Calculated properties

According to B3LYP-D4/C-PCM, Ge-Ge bond oxidation by HO2⁻ in water (Ge cluster model GeH(GeH3)F-GeH3) (microsolvated by 3 additional H2O, c(etchant) = 1 mol/L, oxidation in multiple steps) (remark: this method missed its lab check; ωB97M-V's barriers for Ge and SiGe are far above those from measured etch rates) has a Gibbs energy change at 25 °C on going from the structure at the foot of the ωB97M-V barrier to the one at its top of 65.9 kJ/mol.
At the ωB97M-V without VV10//ωB97X-D3(BJ) level, gaseous C2F5I (name: pentafluoroiodoethane) shows a magnitude of the dipole moment of 1.10 D.
At the DFT (r2SCAN) level, wurtzite Al0.75Sc0.25N with 16.7% Y on the cation sublattice ((0001) monodomain film, in-plane biaxial strain -1%, a single quasi-random Al28Sc12Y8N48 configuration) (remark: not checked against measurements) shows a stiffness matrix element C11 of 268 GPa, a stiffness matrix element C12 of 146 GPa, a stiffness matrix element C13 of 128 GPa, a stiffness matrix element C33 of 211 GPa and a stiffness matrix element C44 of 82 GPa.
At the HSE06 on r2SCAN geometries level, an O atom (bonded to 3 In; 2.31 Å from the defect) at interstitial H (charge -1; as H on metal; nearest metals In at 1.8 Å, In at 1.9 Å, In at 2.8 Å, In at 2.9 Å and In at 3.5 Å) in amorphous In2O3 (remark: such values missed their lab check; a learned potential made the glass; usually not the lowest form at this charge) shows a C_Q(¹⁷O) of 5.02 MHz.
At the ωB97M-V//ωB97X-D3(BJ) level, gaseous AlMe(Me-amd) (name: (N,N'-dimethylacetamidinato)(methyl)aluminium) shows an Al 3p contribution to the orbital from which the electron is removed in vertical ionisation of 45 %, an Al 3s contribution to the orbital from which the electron is removed in vertical ionisation of 27 %, a C 2p contribution to the orbital from which the electron is removed in vertical ionisation of 11 %, an ionized-orbital character not attributable to occupied free-atom shells (vertical ionization) of 6 % and an RMS radius of the orbital vacated by vertical ionization of 1.9 angstrom.
At the DD-r2SCAN level, Re on Al's site in wurtzite AlN (space group P63mc) (in its lowest form at each charge) (remark: not checked against measurements) shows a relaxation volume ΔV_rel of the 0 charge state of 4.3 Å3, a strain derivative of the formation energy in charge state 0 under tensile biaxial strain in the (001) plane of -178 meV/% and a formation energy change per unit tensile strain under [100] uniaxial stress, defect charge 0 of -63 meV/%.
According to DFT-PBEsol, a single Co adatom on Ta(110) with Al in a quarter of its top layer (remark: not checked against measurements; the added element's arrangement is assumed) has an E_a for hopping along the fast-diffusion direction of 0.929 eV and an exchange diffusion barrier with a surface atom of 0.855 eV.
According to HSE06 on r2SCAN geometries, H_i at the As-terminated core of the 90° Shockley partial in gallium arsenide (space group F-43m, no. 216) (Burgers vector 1/6⟨112⟩, line along ⟨110⟩, glide plane (111), core structure: glide set, with the double-period reconstruction, one defect per 16.0 Å of line) (remark: the same calculation in r2SCAN missed its lab check in Si; includes the potential of a charged line, which depends on the cell) has a defect–dislocation interaction energy, attraction counted as positive, Fermi energy 0.25 eV above the valence band edge of 0.40 eV and a defect–dislocation interaction energy, attraction counted as positive, Fermi energy 1.11 eV above the valence band edge of 2.02 eV.
At the HSE06 ΔSCF level, a Ge atom (bonded to 1 P at 2.36 Å, 2 Si at 2.38 Å and 1 Ge at 2.44 Å; bonded to the added P; 1.7 Å into the Si0.75Ge0.25 from the Si0.75Ge0.25/SiO2 interface at the channel's lower face) at a Si dangling bond (backed by two Ge and one O) with P in place of the Si (charge 0; 0.3 Å into the Si0.75Ge0.25 from the Si0.75Ge0.25/SiO2 interface at the channel's lower face) in a stack of HfO2/SiO2 on strained Si0.75Ge0.25(001) lattice-matched in plane to Si (remark: atoms' shifts narrowly missed their lab check; one small model of the interface; the alloy is an ordered stand-in) shows a Ge 2p CLS vs. the mean BE in the defect-free Si0.75Ge0.25 interior of 0.07 eV.
At the optB88-vdW//rev-vdW-DF2 level, the reaction CH3C(CH2)CH2* → tmm* + H* on Ru(10-15) (tmm: trimethylenemethane) (remark: not checked against measurements) shows a reaction energy for separately adsorbed reactants and products of -0.25 eV.
At the r2SCAN (VASP) level, Ge_Ga at the ISF on the (111) plane in gallium phosphide (space group F-43m, no. 216) (defect charge of +1) shows a Bader charge on Ge at the site closest to the fault plane of 0.7 e, a distance from Ge on the site closest to the fault plane to its nearest P neighbor of 2.351 angstrom, an off-site shift Δr(Ge) at the site closest to the fault of 0.00 angstrom, a Bader charge of Ge far from the fault of 0.7 e, a shortest Ge–P bond length far from the fault of 2.352 angstrom and a Ge off-site displacement (far from the fault plane) of 0.00 angstrom.
According to optB88-vdW//rev-vdW-DF2, Mo(111) with adsorbed MoBr (remark: the same calculation in rev-vdW-DF2 missed its lab check) has a ΔE_f (vs. Mo(s), HBr(g), H2(g)) of -2.27 eV.
According to HSE06-D3(BJ)//r2SCAN+rVV10, the reaction N-H* + HfCl4 → N-HfCl3* + HCl at a full inhibitor layer of benzotriazole (bound by benzotriazole + NH2* → C6H4N3* + NH3; 3.4 per nm²), less one molecule per cell, on amorphous Si3N4 with 4.3×10¹⁴ cm⁻² NH2 and 4.3×10¹⁴ cm⁻² NH (lateral cell area: 1.16 nm²) (remark: not checked against measurements; its edge-sharing tetrahedra may be unusually reactive; one patch of a glass that a learned potential made; the slab has a lower form) has a reaction energy to the fully separated products, referenced to the separated reactants of 0.09 eV.
At the ωB97M-V//r2SCAN+rVV10 level, HCOOH on an a-HfO2 surface with an OH density of 6.7 nm⁻² (coverage 0.84 per nm², reacted: split into CHO2 (on Hf) and H (on O), 1 O-H bond opened) (remark: not checked against measurements; one small patch, and a learned potential made the glass; other products may be lower) shows a reactive adsorption energy E_ads vs. gas-phase adsorbate (more negative = stronger binding) of -1.37 eV.
According to hybrid DFT (HSE06), an interstitial nitrogen atom in zincite (zinc oxide) (charge +1, spin 1, about Cs symmetry, nucleus: N with 1 O at 1.25 Å and 2 Zn at 2.07 Å, part of the defect and with the most spin) has a p contribution to the site's PAW-sphere spin magnetisation of 0.796 electrons.
At the BEEF-vdW on rescaled rev-vdW-DF2 geometries level, B substituting for one Al atom in the top layer of Al/Ru-terminated RuAl(110) (remark: the same calculation in rev-vdW-DF2 missed its lab check on pure metals) shows a formation energy of substitutional B at the Al site relative to BH3(g) − 3/2 H2(g) and Al(s) of 0.60 eV and a segregation energy E_seg with respect to the same type of site at a depth of 4.2 Å (negative if this site is favoured) of -0.61 eV.